r²SCAN predicts that the (11-20) facet of Al4CuAg (P3m1) (7.1 Å film) (remark: doubtful) has an electronic density of states near the Fermi level (within about 0.2 eV) of 0.332 states/eV per atom.

HSE06 predicts that the (10-11) surface of AlB2-type TiB2 (P6/mmm) (8.1 Å film) has an electronic density of states near the Fermi level (within about 0.2 eV) of 0.140 states/eV per atom.

HSE06 predicts that a neutral Mo-on-Al antisite in AlPtMo6 (P-4m2) (32-atom cell) has an electronic density of states near the Fermi level (within about 0.4 eV) of 0.578 states/eV per atom.

HSE06 predicts that VMgGe (P4/nmm) has an electronic density of states near the Fermi level (within about 0.2 eV) of 0.422 states/eV per atom.

PBEsol predicts that Pd3NiMn4 (I4/mmm) (remark: not the ground state) has a crystal density of 8.982 g/cm3, a mean NN distance of 2.632 Å, a length of lattice vector a of 5.747 Å, a c lattice constant of 6.690 Å, an average distance between Pd and its 12 nearest neighbours of 2.712 Å and an average distance between Ni and its 12 nearest neighbours of 2.712 Å.

HSEsol gives the (11-20) facet of SnPb2S2Te (P-3m1) (4.3 Å film) a calculated band gap of 1.98 eV.

GAM gives the (010) surface of Yb2OS2 (P21/c) (10.0 Å film) (remark: 4f levels left out) a CBM depth below vacuum of 3.39 eV.

EAM (force field) gives Ni2Pt3Co2Fe (P4mm) (remark: doubtful: it relaxed to a cell whose proportions differ from the given one's by over 8%) an elastic tensor component C44 of 108.0 GPa, a VRH Poisson's ratio of 0.380, a v_L (polycrystal) of 4.390 km/s, a transverse sound velocity v_t of the polycrystalline aggregate of 1.931 km/s and a Θ_D (elastic) of 282.7 K.

optPBE-vdW predicts that the (101) surface of TiNi2Si3 (I4/mmm) (3.7 Å film) has an electron work function of 4.68 eV.

r2SCAN+SOC gives the (010) surface of YZr5N6 (C2/m) (14.6 Å film) an electronic density of states near the Fermi level (within about 0.2 eV) of 0.319 states/eV per atom.

r²SCAN predicts that a neutral Pt-on-Ni antisite (site 3 of 4) in Fe6CoPtNi4 (Cm) (36-atom cell) has an electronic density of states near the Fermi level (within about 0.4 eV) of 0.709 states/eV per atom, a spin polarisation in the vicinity of the Fermi level of -63.29 %, a net spin magnetisation per cell of 65.85 μB and a largest on-site spin moment of 3.045 μB.

r2SCAN+rVV10 gives the (110) facet of GaFeMnV (F-43m) (4.0 Å film) (remark: doubtful) a magnetization M of 0.85 μB per atom.